crystal  symmetry  system  functional  remark  (0/-1) charge transition level above the VBM at -1.5% hydrostatic volume change [eV]  (0/-1) charge transition level above the VBM at +1.5% hydrostatic volume change [eV]  ε(0/-1) − E_VBM at -2% biaxial (001) strain [eV]  ε(0/-1) − E_VBM at +2% biaxial (001) strain [eV]  (0/-1) charge transition level above the VBM at -1% strain under uniaxial stress along [100], most favorable defect orientation [eV]  (0/-1) charge transition level above the VBM at +1% strain under uniaxial stress along [100], most favorable defect orientation [eV]
wurtzite AlN  -  sulfur–vacancy defect pair (S_N–V_Al), in its lowest form at each charge  HSE  not checked against measurements  2.054  2.044  2.335  1.766  2.088  2.006
alpha-quartz SiO2  P3221  As on Si's site next to S on O's site, in its lowest form at each charge  HSE  the supercell may bias an open shell's anisotropy; not checked against measurements  4.280  4.278  4.364  4.219  4.260  4.222
α-Al2O3  -  zinc–zirconium defect pair (Zn_Al–Zr_Al), in its lowest form at each charge  HSE  the supercell may bias an open shell's anisotropy; its two charges lie on unlike sites or axes; not checked against measurements  6.686  6.590  6.602  6.415  6.618  6.576